Calculated properties

DFT-HSE06 predicts that the point defect V$_{\mathrm{Zn}}^{×}$ in CaZnGe in P31m, no. 157 (27-atom host supercell) has an average DOS within approximately ±0.4 eV of the Fermi level of 0.238 states/eV per atom.
HISS predicts that ZrNi$_2$Sn(10$\bar{1}$0) in P6$_3$/mmc, no. 194 (slab thickness = 11.0 Å) (remark: doubtful: it includes the strain energy of another functional's geometry) has a surface energy σ of 2.28 J m-2.
HISS gives a thin film exposing the (010) face of Mg$_3$In$_2$Ga (~14 Å slab cut parallel to {110} of the tetragonal parent structure, with Pb occupying the outermost Ga sites) (remark: doubtful) an average DOS within approximately ±0.2 eV of the Fermi level of 0.387 states/eV per atom.
WC gives the (110) surface of RuRh2Co in P4/mmm (7.5 Å film) an average DOS within approximately ±0.2 eV of the Fermi level of 1.418 states/eV per atom, a spin polarization near the Fermi level of -27.50 % and a max. atomic spin moment m$_s$ of 1.746 μB.
DFT-HSE06 predicts that ordered Sr$_{2.5}$Ca$_{1.5}$NiS$_6$ in R32, no. 155 has a crystal density of 3.476 g/cm^3, an average nearest-neighbor distance of 2.547 Å, a lattice parameter along the a axis of 11.14 Å, a cell length c of 14.14 Å, a mean bond length at the Ca site for 6-fold coordination of 2.902 Å and a mean bond length at the Sr site for 6-fold coordination of 2.952 Å.
DFT-PBEsol predicts that IrPt$_8$(001) in I4/mmm, no. 139 (slab thickness = 7.8 Å) has an E$_{vac}$ − E$_F$ of 5.75 eV.
DFT-r2SCAN predicts that ordered LaP$_{0.2}$As$_{0.8}$(100) in Immm, no. 71 (slab thickness = 6.5 Å) has an E$_{vac}$ − E$_F$ of 3.35 eV.
DFT-r2SCAN gives Ti$_2$TaSn in P4/mmm, no. 123 an enthalpy of formation of -0.28 eV/atom.
DFT-r2SCAN gives C40 TaSi$_2$ a lattice parameter along the a axis of 4.779 Å and a cell length c of 6.555 Å. In experiments on it, a = 4.782, c = 6.569 Å (CrSi2 type, hexagonal).
DFT-PBEsol gives a neutral Pt vacancy (next to 6 In, 4 Pd and 2 Pt) in PtPdIn in C2/m (36-atom cell, from the pure elements) a formation enthalpy of 1.31 eV.
r²SCAN+SOC predicts that a neutral Ti-on-Ge antisite (next to 2 Ge and 8 Mo) in Ti2Mo8Ge3Si3 in P1 (32-atom cell, from the pure elements) (remark: doubtful: it includes the strain energy of another functional's geometry) has a formation enthalpy of 0.71 eV.
PET-OMat-S (machine-learned potential) predicts that TiMo$_2$Si$_5$Ge in C2, no. 5 has a B$_0$ of 178 GPa.
HISS+SOC gives SrV$_2$O$_6$(010) in C2/m, no. 12 (slab thickness = 3.6 Å) (remark: doubtful: it includes the strain energy of another functional's geometry) a surface energy σ of 0.52 J m-2.
PET-MAD-S 1.6 (machine-learned potential) predicts that SrAgCu(100) in I$\bar{4}$m2, no. 119 (slab thickness = 6.4 Å) has a surface energy σ of 0.82 J m-2.
DFT-HSE06 predicts that Hf substituting for Ti (site 2 of 2) in Ti3VC3 in Cmcm (1 in 12) has an average DOS within approximately ±0.4 eV of the Fermi level of 0.298 states/eV per atom.
DFT (LDA) gives MnCoPt$_2$Ni$_2$ in P2/m, no. 10 (remark: doubtful: it includes the strain energy of another functional's geometry) an enthalpy of formation of 0.02 eV/atom.
rev-vdW-DF2 gives the point defect V$_{\mathrm{Zr}}^{×}$ in ZrSc$_3$N$_4$ in Pm$\bar{3}$m, no. 221 (32-site supercell, all Δμ = 0 relative to the elemental phases) (remark: doubtful: it includes the strain energy of another functional's geometry) a formation enthalpy of 6.00 eV.
TM predicts that V$_3$Au$_2$(110) in I4/mmm, no. 139 (slab thickness = 8.6 Å) has an E$_{vac}$ − E$_F$ of 4.72 eV.
DFT (LDA) predicts that La$_3$CoAl$_3$Si$_2$ in P$\bar{6}$2m, no. 189 has an average DOS within approximately ±0.2 eV of the Fermi level of 0.414 states/eV per atom.
mBEEF gives Hf2Ti3MoSi4 in Pm an enthalpy of formation of -0.69 eV/atom.
optB88-vdW predicts that Sc substituting for W (next to 6 Se) in TaWSSe3 in P3m1 (1 in 6) (remark: doubtful: it includes the strain energy of another functional's geometry) has an energy of substitution of -1.15 eV.
SevenNet-0 (machine-learned potential) gives Pt$_2$NiAl$_3$ in P4/mmm, no. 123 (remark: doubtful: it relaxed to a cell whose proportions differ from the given one's by over 8%) an elastic tensor component C$_{11}$ of 153.2 GPa, an elastic tensor component C$_{12}$ of 166.2 GPa, an elastic tensor component C$_{13}$ of 153.7 GPa, an elastic tensor component C$_{33}$ of 198.4 GPa and an elastic tensor component C$_{44}$ of -56.97 GPa.
SCAN predicts that Cu$_2$SiSeTe$_2$ in Cmc2$_1$, no. 36 has an electron effective mass of 0.42 m_0.
r²SCAN+D3(BJ)-ATM gives the point defect Ti$_{\mathrm{Zn}}^{×}$ in Ti$_2$Rh$_9$Zn in P4/mmm, no. 123 (48-site supercell, all Δμ = 0 relative to the elemental phases) a formation enthalpy of -2.19 eV.
r²SCAN+rVV10 predicts that Co$_3$Se$_4$O$_{10}$Cl$_2$ in C2/m, no. 12 has a max. atomic spin moment m$_s$ of 2.638 μB.
DFT-HSE06 gives LiVSe$_2$(11$\bar{2}$0) in R3m, no. 160 (slab thickness = 13.4 Å) an average nearest-neighbor distance of 2.444 Å, a slab thickness between the outermost nuclei of 13.10 Å and a smallest interatomic separation of 2.298 Å.
DFT-PBEsol predicts that CaZrIr$_2$Al(100) in I$\bar{4}$m2, no. 119 (slab thickness = 6.3 Å) has a surface energy σ of 1.53 J m-2.
DFT-PBEsol predicts that α-Ga$_2$O$_3$(11$\bar{2}$0) in R$\bar{3}$c, no. 167 (slab thickness = 7.5 Å) has a conduction band minimum below the vacuum level of 5.53 eV. As measured, Ga2O3 (β) has an electron affinity of 4 eV (bulk).
mBEEF predicts that the point defect V$_{\mathrm{Si}}^{×}$ in Hf$_2$NbSiC$_4$ in Pmc2$_1$, no. 26 (32-site supercell, all Δμ = 0 relative to the elemental phases) (remark: doubtful: it includes the strain energy of another functional's geometry) has a formation enthalpy of 3.20 eV.
DFT-r2SCAN predicts that NbRuGe(11$\bar{2}$0) in P$\bar{6}$m2, no. 187 (slab thickness = 8.5 Å) has an average nearest-neighbor distance of 2.552 Å, a slab thickness between the outermost nuclei of 6.787 Å and a smallest interatomic separation of 2.402 Å.
HSEsol gives SrAuBi in F$\bar{4}$3m, no. 216 a calculated E$_g$ of 0.00 eV.
optB88-vdW gives V$_3$Mo$_5$N$_8$ in P$\bar{3}$m1, no. 164 an average DOS within approximately ±0.4 eV of the Fermi level of 0.497 states/eV per atom.